MACE-MPA-0+D3(BJ) (machine-learned potential) gives thortveitite-type indium germanate (+2.4% strain applied along the [001] axis) a strain energy Es of 3.063 meV atom⁻¹ and a σ (uniaxial, tension positive) of 3.150 GPa. PET-OMat-S (machine-learned potential) predicts that RuNi₂AgAl₄ (R3̄m) (+2.4% (0001) biaxial strain) has a strain energy Es of 13.47 meV atom⁻¹ and a mean in-plane stress (negative in compression) of 6.478 GPa. PET-OMAD-S (machine-learned potential) gives Co2GeSi (P21) (-0.8% biaxial strain in the (100) plane) a strain energy Es of 1.548 meV atom⁻¹ and a mean in-plane stress (negative in compression) of -2.787 GPa. PET-OMAD-S (machine-learned potential) predicts that HgBe3S2Se2 (Pmm2) (+2% biaxial strain in the (010) plane) has a strain energy Es of 6.816 meV atom⁻¹ and a mean in-plane stress (negative in compression) of 2.987 GPa. SevenNet-0 (machine-learned potential) gives Mo₃Al₈ (C2/m) (-3% strain applied along the [010] axis) (remark: doubtful: it relaxed to a cell whose proportions differ from the given one's by over 8%) a strain energy Es of 1.442 meV atom⁻¹ and a σ (uniaxial, tension positive) of -1.117 GPa. DFT-PBE predicts that SrAuAs (P63/mmc) (-3% biaxial strain in the (10-10) plane) has a strain energy Es of 15.97 meV atom⁻¹ and a mean in-plane stress (negative in compression) of -3.465 GPa. MACE-MPA-0 (machine-learned potential) gives InGa₅N₆ (Cm) (+1% strain applied along the [100] axis) a strain energy Es of 0.863 meV atom⁻¹ and a σ (uniaxial, tension positive) of 2.290 GPa. SevenNet-l3i5 (machine-learned potential) gives LuAu2In (Fm-3m) (-3% biaxial strain in the (001) plane) a strain energy Es of 7.604 meV atom⁻¹ and a mean in-plane stress (negative in compression) of -1.808 GPa. DFT-PBE gives calcite-type ScBO3 (R-3c) (+3.6% biaxial strain in the (0001) plane) a strain energy Es of 26.51 meV atom⁻¹ and a mean in-plane stress (negative in compression) of 11.48 GPa. DFT-PBEsol gives SiO₂ (silica) (I4̄m2) (+1.5% (100) biaxial strain) a strain energy Es of 3.181 meV atom⁻¹ and a mean in-plane stress (negative in compression) of 1.775 GPa. PET-OMat-S (machine-learned potential) predicts that In₅Ga₂P₄As₃ (R3m) (+3% (112̄0) biaxial strain) has a strain energy Es of 16.63 meV atom⁻¹ and a mean in-plane stress (negative in compression) of 3.245 GPa. CHGNet 0.3.0 (machine-learned potential) gives Cu₂Sc₂S₃Se (C2) (-3% strain applied along the [100] axis) (remark: doubtful: it relaxed to a cell whose proportions differ from the given one's by over 8%) a strain energy Es of 0.620 meV atom⁻¹ and a σ (uniaxial, tension positive) of -0.423 GPa. PET-MAD-S 1.6 (machine-learned potential) predicts that Ga₂AlAs₂Sb (I4̄m2) (ε_biax = +1% in the (001) plane, all other strains zero) has a strain energy Es of 2.151 meV atom⁻¹ and a mean in-plane stress (negative in compression) of 1.363 GPa. rigid-ion Morse (force field) gives MgZnAl₄O₈ (F4̄3m) (ε_biax = +1.5% in the (111) plane, all other strains zero) a strain energy Es of 6.584 meV atom⁻¹ and a mean in-plane stress (negative in compression) of 7.262 GPa. MACE-MPA-0+D3(BJ) (machine-learned potential) predicts that Mo₄SeS₇ (Cm) (ε_biax = +2.25% in the (001) plane, all other strains zero) has a strain energy Es of 10.94 meV atom⁻¹ and a mean in-plane stress (negative in compression) of 4.034 GPa. vdW-DF-cx gives PtCo₃GeSi₃ (Pm) (+1.2% (001) biaxial strain) (remark: doubtful: it includes the strain energy of another functional's geometry) a strain energy Es of 4.809 meV atom⁻¹. PBEsol+D3(BJ) predicts that CuAlSSe (R3m) (-0.75% (112̄0) biaxial strain) has a strain energy Es of 0.811 meV atom⁻¹ and a mean in-plane stress (negative in compression) of -0.910 GPa. DFT (LDA) predicts that a sheet of PbTiBr6 (+3.2% uniaxial strain along a shortest lattice vector) has a strain energy Es of 0.683 meV atom⁻¹ and an in-plane uniaxial stress (+ tensile, − compressive) of 0.144 N/m. DFT-PBE gives La₂YAl₃O₉ (P4/mmm) (-0.75% (001) biaxial strain) a strain energy Es of 1.448 meV atom⁻¹ and a mean in-plane stress (negative in compression) of -2.914 GPa. DFT-r2SCAN predicts that Y₄Ti₃SnO₁₄ (R3̄m) (+4.5% [11̄00]/[112̄0] shear strain) has a strain energy Es of 8.513 meV atom⁻¹ and a shearing stress of 5.030 GPa. optB88-vdW gives hexagonal boron nitride (-1.5% strain applied along the [11̄00] axis) a strain energy Es of 5.575 meV atom⁻¹ and a σ (uniaxial, tension positive) of -12.91 GPa. DFT-PBE predicts that wurtzite ZnO (P63mc) (+1% uniaxial strain along [11-20]) has a strain energy Es of 0.432 meV atom⁻¹ and a σ (uniaxial, tension positive) of 1.173 GPa. DFT-PBE predicts that Ti₄Ta₃VC₈ (C2/m) (+1.2% strain applied along the [001] axis) has a strain energy Es of 1.991 meV atom⁻¹ and a σ (uniaxial, tension positive) of 5.545 GPa. MACE-MPA-0 (machine-learned potential) gives L21 Rh₂CuSn (+2.4% (001) biaxial strain) a strain energy Es of 6.621 meV atom⁻¹ and a mean in-plane stress (negative in compression) of 3.187 GPa. PET-OMAD-S (machine-learned potential) gives GaAl4Sb5 (Imm2) (-1.5% biaxial strain in the (010) plane) a strain energy Es of 4.319 meV atom⁻¹ and a mean in-plane stress (negative in compression) of -1.599 GPa. DFT (LDA) gives GeSi₇ (P4̄m2) (-3% (001) biaxial strain) a strain energy Es of 19.69 meV atom⁻¹ and a mean in-plane stress (negative in compression) of -5.393 GPa. Tersoff (force field) gives 19H-silicon carbide (-0.5% (101̄0) biaxial strain) a strain energy Es of 0.916 meV atom⁻¹ and a mean in-plane stress (negative in compression) of -2.939 GPa. BLYP+D3(BJ) gives Cu2InGaO4 (P-6m2) (+0.75% uniaxial strain along [0001]) a strain energy Es of 0.597 meV atom⁻¹ and a σ (uniaxial, tension positive) of 2.190 GPa. PET-OMat-S (machine-learned potential) predicts that TiMoC (I4̄m2) (ε_biax = +1% in the (001) plane, all other strains zero) has a strain energy Es of 4.368 meV atom⁻¹ and a mean in-plane stress (negative in compression) of 5.192 GPa. DFT-PBEsol predicts that body-centered cubic niobium (ε_biax = +2% in the (001) plane, all other strains zero) (remark: doubtful) has a strain energy Es of 15.31 meV atom⁻¹. PET-OMat-S (machine-learned potential) predicts that Si3Ge5 (Pmm2) (+1.5% biaxial strain in the (100) plane) has a strain energy Es of 4.690 meV atom⁻¹ and a mean in-plane stress (negative in compression) of 2.230 GPa. PET-OMAD-S (machine-learned potential) predicts that B₂NP (R3m) (-1.5% (0001) biaxial strain) has a strain energy Es of 5.850 meV atom⁻¹ and a mean in-plane stress (negative in compression) of -7.304 GPa.